{"formula": "SiN:H (amorphous, H content 20 at.%, model Si44N62H26)", "case": "one He atom, in one cell's bottleneck window, ringed by 6 silicon and 6 nitrogen atoms, centered 1.3 Å from the nearest atom of the unperturbed matrix, closest approach 1.67 Å between helium and hydrogen", "xc": "PBE0-D3(BJ) on r²SCAN+rVV10 geometries", "remark": "not checked against measurements; the glass is a bond-switching model", "E_TS − E_gas for permeation (TS: highest point of the easiest path through the glass, gas: free-gas reference state) [eV]": 1.08, "E_TS − E_min for diffusion (TS: highest point of the easiest path through the glass, min: lowest-energy site) [eV]": 1.13}
{"formula": "Si30C10O55H30 model of organosilicate glass (SiCOH) with a methyl-to-silicon ratio of 1:3", "case": "one H2 molecule, at one supercell's bottleneck, with a closest H–H contact of 2.25 Å and its centre 2.11 Å from the nearest atom of the empty host", "xc": "rev-vdW-DF2 on r²SCAN+rVV10 geometries", "remark": "not checked against measurements; the glass is a bond-switching model; the top is approximate, as no saddle converged", "E_TS − E_gas for permeation (TS: highest point of the easiest path through the glass, gas: free-gas reference state) [eV]": 0.17, "E_TS − E_min for diffusion (TS: highest point of the easiest path through the glass, min: lowest-energy site) [eV]": 0.30}